Relaxed structures from a DFT study of C2H2 adsorbed on Si/Ti-terminated C54-TiSi2(131) (axes a < b < c)

They can include metastable forms and reference structures, such as a clean host or a free molecule. Learned potentials proposed many of the starting structures, and made any amorphous part.

A slab (C2H2Si48Ti24), relaxed in rev-vdW-DF2 with the first 36 atoms held:
76
Lattice="11.2998 0 0 -0.3276 9.7828 0 0 0 22.5" pbc="T T F"
Ti 2.534 0.134 6.02
Si -0.004 1.211 6
Si 8.731 2.317 6.04
Ti 6.192 3.394 6.02
Si 3.653 4.472 6
Si 1.088 5.578 6.04
Ti 9.849 6.655 6.02
Si 7.311 7.733 6
Si 4.746 8.839 6.04
Si 6.667 0.95 6.576
Si 4.103 2.057 6.615
Ti 1.564 3.134 6.596
Si 10.325 4.211 6.576
Si 7.76 5.317 6.615
Ti 5.221 6.395 6.596
Si 2.682 7.472 6.576
Si 0.117 8.578 6.615
Ti 8.879 9.656 6.596
Si 4.083 0.167 8.302
Si 1.518 1.274 8.342
Ti 10.279 2.351 8.322
Si 7.74 3.428 8.302
Si 5.175 4.535 8.342
Ti 2.636 5.612 8.322
Si 0.098 6.689 8.302
Si 8.832 7.796 8.342
Ti 6.294 8.873 8.322
Si 8.189 1.013 8.918
Ti 5.651 2.09 8.898
Si 3.112 3.168 8.878
Si 0.547 4.274 8.918
Ti 9.308 5.351 8.898
Si 6.769 6.428 8.878
Si 4.204 7.535 8.918
Ti 1.666 8.612 8.898
Si 10.427 9.69 8.878
Si 0.533 2.419 10.626
Si 7.826 8.92 10.615
Si 5.599 0.251 10.673
Ti 3.045 1.319 10.686
Si 9.254 3.51 10.658
Ti 6.706 4.571 10.651
Si 4.162 5.644 10.657
Si 1.595 6.792 10.702
Ti 10.35 7.857 10.68
Si 10.835 5.408 11.149
Ti 9.737 1.057 11.194
Si 7.237 2.129 11.159
Si 4.645 3.223 11.201
Ti 5.75 7.564 11.205
Si 3.243 8.65 11.199
Si 0.945 0.016 11.252
Si 8.238 6.532 11.269
Ti 2.071 4.35 11.401
Ti 7.123 0.287 12.882
Si 4.669 1.29 12.932
Ti 10.796 3.536 12.883
Si 8.342 4.542 12.866
Si 5.704 5.697 12.921
Si 0.626 7.872 12.907
Si 2 2.42 12.999
Ti 3.129 6.763 12.961
Si 9.272 9.021 12.954
Ti 6.257 3.229 13.398
Ti 9.79 6.558 13.408
Si 11.246 1.045 13.474
Si 8.764 2.106 13.514
Si 3.803 4.198 13.539
Si 7.266 7.596 13.486
Si 4.746 8.623 13.499
Ti 2.227 9.78 13.459
Si 0.889 5.529 13.599
C 3.356 5.37 14.928
C 2.098 5.934 14.971
H 4.099 5.58 15.709
H 1.8 6.603 15.79

A slab (C2H2Si48Ti24), relaxed in rev-vdW-DF2 with the first 36 atoms held:
76
Lattice="11.2998 0 0 -0.3276 9.7828 0 0 0 22.5" pbc="T T F"
Ti 2.534 0.134 6.02
Si -0.004 1.211 6
Si 8.731 2.317 6.04
Ti 6.192 3.394 6.02
Si 3.653 4.472 6
Si 1.088 5.578 6.04
Ti 9.849 6.655 6.02
Si 7.311 7.733 6
Si 4.746 8.839 6.04
Si 6.667 0.95 6.576
Si 4.103 2.057 6.615
Ti 1.564 3.134 6.596
Si 10.325 4.211 6.576
Si 7.76 5.317 6.615
Ti 5.221 6.395 6.596
Si 2.682 7.472 6.576
Si 0.117 8.578 6.615
Ti 8.879 9.656 6.596
Si 4.083 0.167 8.302
Si 1.518 1.274 8.342
Ti 10.279 2.351 8.322
Si 7.74 3.428 8.302
Si 5.175 4.535 8.342
Ti 2.636 5.612 8.322
Si 0.098 6.689 8.302
Si 8.832 7.796 8.342
Ti 6.294 8.873 8.322
Si 8.189 1.013 8.918
Ti 5.651 2.09 8.898
Si 3.112 3.168 8.878
Si 0.547 4.274 8.918
Ti 9.308 5.351 8.898
Si 6.769 6.428 8.878
Si 4.204 7.535 8.918
Ti 1.666 8.612 8.898
Si 10.427 9.69 8.878
Si 0.521 2.392 10.615
Si 4.196 5.633 10.597
Si 1.675 6.737 10.596
Si 7.821 8.913 10.594
Si 5.59 0.269 10.698
Ti 3.045 1.338 10.689
Si 9.247 3.532 10.697
Ti 6.705 4.59 10.676
Ti 10.374 7.841 10.688
Si 7.223 2.151 11.186
Ti 2.097 4.301 11.212
Si 10.896 5.413 11.182
Ti 5.735 7.57 11.211
Si 3.229 8.674 11.181
Ti 9.732 1.045 11.256
Si 4.615 3.252 11.283
Si 8.265 6.522 11.276
Si 0.627 9.778 11.325
Ti 3.185 6.77 12.841
Si 9.152 8.9 12.817
Ti 7.138 0.285 12.904
Ti 10.784 3.591 12.887
Si 8.325 4.584 12.947
Si 0.756 7.71 12.875
Si 4.676 1.279 12.966
Si 1.973 2.493 13.016
Si 5.636 5.72 12.955
Si 11.206 1.175 13.47
Si 8.679 2.197 13.517
Ti 6.2 3.264 13.456
Si 3.626 4.299 13.489
Ti 9.883 6.551 13.455
Si 7.211 7.558 13.541
Si 4.732 8.65 13.513
Ti 2.183 9.751 13.462
Si 1.165 5.335 13.556
C 0.527 8.487 14.581
C 0.583 0.072 14.793
H 0.846 7.867 15.431
H 0.694 0.496 15.801

A slab (C2H2Si48Ti24), relaxed in rev-vdW-DF2 with the first 36 atoms held:
76
Lattice="11.2998 0 0 -0.3276 9.7828 0 0 0 22.5" pbc="T T F"
Ti 2.534 0.134 6.02
Si -0.004 1.211 6
Si 8.731 2.317 6.04
Ti 6.192 3.394 6.02
Si 3.653 4.472 6
Si 1.088 5.578 6.04
Ti 9.849 6.655 6.02
Si 7.311 7.733 6
Si 4.746 8.839 6.04
Si 6.667 0.95 6.576
Si 4.103 2.057 6.615
Ti 1.564 3.134 6.596
Si 10.325 4.211 6.576
Si 7.76 5.317 6.615
Ti 5.221 6.395 6.596
Si 2.682 7.472 6.576
Si 0.117 8.578 6.615
Ti 8.879 9.656 6.596
Si 4.083 0.167 8.302
Si 1.518 1.274 8.342
Ti 10.279 2.351 8.322
Si 7.74 3.428 8.302
Si 5.175 4.535 8.342
Ti 2.636 5.612 8.322
Si 0.098 6.689 8.302
Si 8.832 7.796 8.342
Ti 6.294 8.873 8.322
Si 8.189 1.013 8.918
Ti 5.651 2.09 8.898
Si 3.112 3.168 8.878
Si 0.547 4.274 8.918
Ti 9.308 5.351 8.898
Si 6.769 6.428 8.878
Si 4.204 7.535 8.918
Ti 1.666 8.612 8.898
Si 10.427 9.69 8.878
Si 5.65 0.218 10.61
Si 0.501 2.399 10.588
Si 4.169 5.653 10.621
Si 7.849 8.901 10.611
Ti 3.045 1.311 10.675
Si 9.255 3.537 10.702
Ti 6.707 4.6 10.676
Si 1.606 6.793 10.703
Ti 10.365 7.846 10.67
Ti 9.73 1.05 11.221
Si 7.238 2.156 11.182
Si 10.884 5.414 11.193
Ti 5.752 7.557 11.208
Si 3.263 8.665 11.169
Si 0.935 0.001 11.251
Si 4.611 3.251 11.301
Ti 2.094 4.301 11.276
Si 8.277 6.516 11.279
Si 4.772 1.193 12.824
Ti 7.156 0.266 12.867
Si 1.882 2.415 12.898
Ti 10.801 3.533 12.897
Ti 3.14 6.863 12.91
Si 8.324 4.548 12.975
Si 5.653 5.756 12.998
Si 0.691 7.842 12.952
Si 9.316 8.979 12.951
Ti 2.6 0.103 13.387
Si 11.23 1.055 13.512
Si 8.709 2.144 13.522
Ti 6.163 3.239 13.469
Si 3.612 4.476 13.483
Si 1.028 5.455 13.524
Ti 9.857 6.531 13.462
Si 7.286 7.571 13.491
Si 4.836 8.589 13.585
C 3.428 1.827 14.289
C 4.112 3.085 14.632
H 3.205 1.172 15.183
H 4.266 3.301 15.701

A slab (C2H2Si48Ti24), relaxed in rev-vdW-DF2 with the first 36 atoms held:
76
Lattice="11.2998 0 0 -0.3276 9.7828 0 0 0 22.5" pbc="T T F"
Ti 2.534 0.134 6.02
Si -0.004 1.211 6
Si 8.731 2.317 6.04
Ti 6.192 3.394 6.02
Si 3.653 4.472 6
Si 1.088 5.578 6.04
Ti 9.849 6.655 6.02
Si 7.311 7.733 6
Si 4.746 8.839 6.04
Si 6.667 0.95 6.576
Si 4.103 2.057 6.615
Ti 1.564 3.134 6.596
Si 10.325 4.211 6.576
Si 7.76 5.317 6.615
Ti 5.221 6.395 6.596
Si 2.682 7.472 6.576
Si 0.117 8.578 6.615
Ti 8.879 9.656 6.596
Si 4.083 0.167 8.302
Si 1.518 1.274 8.342
Ti 10.279 2.351 8.322
Si 7.74 3.428 8.302
Si 5.175 4.535 8.342
Ti 2.636 5.612 8.322
Si 0.098 6.689 8.302
Si 8.832 7.796 8.342
Ti 6.294 8.873 8.322
Si 8.189 1.013 8.918
Ti 5.651 2.09 8.898
Si 3.112 3.168 8.878
Si 0.547 4.274 8.918
Ti 9.308 5.351 8.898
Si 6.769 6.428 8.878
Si 4.204 7.535 8.918
Ti 1.666 8.612 8.898
Si 10.427 9.69 8.878
Si 0.545 2.36 10.599
Si 9.329 3.447 10.566
Si 4.137 5.656 10.572
Si 7.824 8.92 10.617
Si 5.595 0.293 10.717
Ti 3.06 1.335 10.687
Ti 6.697 4.6 10.727
Si 1.591 6.8 10.699
Ti 10.348 7.858 10.695
Ti 9.742 1.02 11.223
Si 7.244 2.165 11.226
Ti 2.074 4.31 11.238
Si 10.876 5.418 11.185
Ti 5.726 7.585 11.161
Si 3.239 8.679 11.169
Si 4.604 3.277 11.314
Si 8.256 6.528 11.338
Si 0.637 9.764 11.283
Ti 10.839 3.488 12.828
Si 8.474 4.416 12.757
Ti 7.147 0.306 12.927
Si 5.477 5.788 12.896
Ti 3.113 6.816 12.883
Si 4.712 1.342 13.007
Si 2.009 2.452 12.972
Si 0.656 7.787 13
Si 9.351 8.968 13.036
Si 7.205 7.619 13.372
Ti 2.562 0.001 13.453
Si -0.003 1.041 13.506
Ti 6.262 3.458 13.496
Si 3.583 4.347 13.537
Si 1.031 5.398 13.528
Ti 9.785 6.464 13.473
Si 4.717 8.679 13.482
Si 8.85 2.048 13.586
C 7.851 4.99 14.424
C 6.763 5.96 14.444
H 8.236 4.568 15.364
H 6.283 6.176 15.412

A slab (C2H2Si48Ti24), relaxed in rev-vdW-DF2 with the first 36 atoms held:
76
Lattice="11.2998 0 0 -0.3276 9.7828 0 0 0 22.5" pbc="T T F"
Ti 2.534 0.134 6.02
Si -0.004 1.211 6
Si 8.731 2.317 6.04
Ti 6.192 3.394 6.02
Si 3.653 4.472 6
Si 1.088 5.578 6.04
Ti 9.849 6.655 6.02
Si 7.311 7.733 6
Si 4.746 8.839 6.04
Si 6.667 0.95 6.576
Si 4.103 2.057 6.615
Ti 1.564 3.134 6.596
Si 10.325 4.211 6.576
Si 7.76 5.317 6.615
Ti 5.221 6.395 6.596
Si 2.682 7.472 6.576
Si 0.117 8.578 6.615
Ti 8.879 9.656 6.596
Si 4.083 0.167 8.302
Si 1.518 1.274 8.342
Ti 10.279 2.351 8.322
Si 7.74 3.428 8.302
Si 5.175 4.535 8.342
Ti 2.636 5.612 8.322
Si 0.098 6.689 8.302
Si 8.832 7.796 8.342
Ti 6.294 8.873 8.322
Si 8.189 1.013 8.918
Ti 5.651 2.09 8.898
Si 3.112 3.168 8.878
Si 0.547 4.274 8.918
Ti 9.308 5.351 8.898
Si 6.769 6.428 8.878
Si 4.204 7.535 8.918
Ti 1.666 8.612 8.898
Si 10.427 9.69 8.878
Si 0.519 2.389 10.621
Si 4.176 5.642 10.617
Si 7.834 8.908 10.631
Si 5.604 0.248 10.674
Ti 3.053 1.316 10.658
Si 9.265 3.537 10.707
Ti 6.689 4.587 10.658
Si 1.617 6.781 10.667
Ti 10.36 7.862 10.684
Ti 9.731 1.047 11.209
Si 7.237 2.151 11.181
Ti 2.085 4.308 11.225
Si 10.88 5.413 11.19
Ti 5.748 7.55 11.203
Si 3.243 8.662 11.182
Si 0.956 0.007 11.277
Si 4.595 3.258 11.28
Si 8.279 6.502 11.302
Ti 7.116 0.273 12.886
Si 4.68 1.272 12.866
Si 2.013 2.431 12.923
Ti 10.814 3.516 12.941
Ti 3.155 6.793 12.872
Si 0.684 7.88 12.947
Si 8.339 4.552 13.028
Si 5.649 5.73 13
Si 9.282 9.028 12.986
Ti 6.194 3.263 13.42
Si 1.082 5.49 13.415
Ti 9.877 6.557 13.425
Ti 2.577 0.001 13.465
Si -0.028 1.052 13.517
Si 8.711 2.108 13.499
Si 3.652 4.325 13.489
Si 7.264 7.577 13.494
Si 4.764 8.609 13.512
C 9.667 4.675 14.504
C 11.049 5.033 14.665
H 9.138 4.311 15.393
H 0.143 4.995 15.689
